Simulation summary

We ran DFT-PBE on the (001) rock-salt hafnium nitride surface [Fm-3m] (slab thickness = 13.6 Å) and found that its density of states within about 0.2 eV of the Fermi energy is 0.278 states/eV per atom.
We ran MS2 on an isolated sheet of trigonal TiSSe [P3m1] (3L) and found that its density of states within about 0.2 eV of the Fermi energy is 0.179 states/eV per atom.
When the (11-20) hexagonal WZrC2 surface [P-6m2] (slab thickness = 9.1 Å) is calculated with AM05, the density of states within about 0.2 eV of the Fermi energy is 0.590 states/eV per atom.
When a film, in (010) orientation, of TiNi (roughly 10 Å in thickness, outermost Ni sites occupied by Pt) is calculated with DFT-r2SCAN, the density of states within about 0.2 eV of the Fermi energy is 1.025 states/eV per atom.
When the (100) surface of NaMnP [P4/nmm] (7.5 Å film) is calculated with DFT-PBE, the density of states within about 0.2 eV of the Fermi energy is 0.660 states/eV per atom, the spin polarisation near the Fermi level is -40.76 % and the maximum local spin moment is 2.822 Bohr magnetons.
We ran DFT (LDA) on the (110) tetragonal CdMn2Si surface [P4/mmm] (slab thickness = 3.9 Å) and found that its density of states within about 0.2 eV of the Fermi energy is 0.811 states/eV per atom, its spin polarisation near the Fermi level is -44.18 % and its maximum local spin moment is 3.401 Bohr magnetons.
We ran optB88-vdW on hexagonal ZrTa2N3 [P-62m] and found that its density of states within about 0.2 eV of the Fermi energy is 0.259 states/eV per atom.
We ran DFT-PBE on the (001) CrB-type calcium monosilicide surface (slab thickness = 3.9 Å) and found that its density of states within about 0.2 eV of the Fermi energy is 1.254 states/eV per atom.
We ran optB88-vdW on Mo4Re [C2/m] and found that its density of states within about 0.2 eV of the Fermi energy is 0.838 states/eV per atom.
When the (100) surface of monoclinic CoGe [C2/m] (16.9 Å film) is calculated with DFT-r2SCAN, the density of states within about 0.2 eV of the Fermi energy is 0.568 states/eV per atom.
When monoclinic ordered Zr0.5Ti0.5Si [P21/m] is calculated with DFT (LDA), the density of states within about 0.2 eV of the Fermi energy is 0.297 states/eV per atom.
We ran DFT-PBE on the (010) orthorhombic IrTiO4 surface [Cmmm] (slab thickness = 12.9 Å) and found that its density of states within about 0.2 eV of the Fermi energy is 0.472 states/eV per atom.
When a (11-20) film of LuB2 (about 10 Å thick, with Zr for the outermost Lu) is calculated with DFT-PBEsol, the density of states within about 0.2 eV of the Fermi energy is 0.428 states/eV per atom.
When the (001) monoclinic Ni2BaAs2 surface [C2/m] (slab thickness = 7.9 Å) is calculated with DFT-PBEsol, the density of states within about 0.2 eV of the Fermi energy is 0.549 states/eV per atom.
When the (001) monoclinic tricobalt tetraselenide surface [C2/m] (slab thickness = 10.6 Å) is calculated with DFT (LDA), the density of states within about 0.2 eV of the Fermi energy is 0.959 states/eV per atom and the maximum local spin moment is 0.004 Bohr magnetons.
We ran DFT-PBEsol on the (111) bcc niobium surface (slab thickness = 6.6 Å) and found that its density of states within about 0.2 eV of the Fermi energy is 0.990 states/eV per atom.
When the (001) monoclinic In2AuSb2 surface [P2/c] (slab thickness = 11.4 Å) is calculated with DFT-PBEsol, the density of states within about 0.2 eV of the Fermi energy is 0.344 states/eV per atom.
We ran DFT-PBEsol on η-Sn4Au [Ccce] and found that its density of states within about 0.2 eV of the Fermi energy is 0.451 states/eV per atom.
We ran DFT-PBE on the (010) orthorhombic VWO4 surface [Cmmm] (slab thickness = 13.7 Å) and found that its density of states within about 0.2 eV of the Fermi energy is 0.485 states/eV per atom, its spin polarisation near the Fermi level is 48.11 % and its maximum local spin moment is 1.329 Bohr magnetons.
We ran DFT-PBE on the (010) orthorhombic TiHf2C3 surface [Immm] (slab thickness = 9.0 Å) and found that its density of states within about 0.2 eV of the Fermi energy is 0.161 states/eV per atom.
When the (010) orthorhombic NiCoB2 surface [Amm2] (slab thickness = 8.8 Å) is calculated with DFT (LDA), the density of states within about 0.2 eV of the Fermi energy is 0.534 states/eV per atom.
When the (010) surface of Pt2GeSi [Pmc21] (6.0 Å film) is calculated with WC, the density of states within about 0.2 eV of the Fermi energy is 0.570 states/eV per atom.
We ran DFT-PBEsol on the (100) MnP-type chromium phosphide surface (slab thickness = 5.3 Å) (remark: doubtful) and found that its density of states within about 0.2 eV of the Fermi energy is 1.085 states/eV per atom.
When the (111) cubic CdPt3 surface [Pm-3m] (slab thickness = 6.9 Å) is calculated with DFT-r2SCAN, the density of states within about 0.2 eV of the Fermi energy is 0.927 states/eV per atom.
We ran DFT-PBE on the (001) δ-titanium nitride surface (slab thickness = 10.5 Å) and found that its density of states within about 0.2 eV of the Fermi energy is 0.415 states/eV per atom.
When a film, in (10-10) orientation, of gold monosulfide (roughly 10 Å in thickness, outermost S sites occupied by O) is calculated with DFT-PBEsol, the density of states within about 0.2 eV of the Fermi energy is 0.327 states/eV per atom.
We ran LDA (VWN) on the (100) tetragonal InPd2Lu2 surface [P4/mbm] (slab thickness = 7.5 Å) (remark: doubtful) and found that its density of states within about 0.2 eV of the Fermi energy is 0.621 states/eV per atom.
When the (100) surface of FeB-type TiSi [Pnma] (6.5 Å film) is calculated with DFT-PBE (remark: doubtful), the density of states within about 0.2 eV of the Fermi energy is 0.582 states/eV per atom.
We ran DFT-PBE on an isolated sheet of monoclinic TaHfS2Te2 [P2/m] (1 ML) and found that its density of states within about 0.2 eV of the Fermi energy is 0.520 states/eV per atom.
We ran DFT-PBE on the (11-20) trigonal WTiN surface [P3m1] (slab thickness = 4.5 Å) and found that its density of states within about 0.2 eV of the Fermi energy is 0.670 states/eV per atom.
We ran vdW-DF-C09 on rhombohedral TiHfC [R3m] and found that its density of states within about 0.2 eV of the Fermi energy is 0.571 states/eV per atom and its Fermi-surface average of vF is 3.293 10⁵ m/s.
We ran DFT-PBEsol on the (11-20) WC-type tantalum carbide surface (slab thickness = 6.1 Å) and found that its density of states within about 0.2 eV of the Fermi energy is 0.450 states/eV per atom.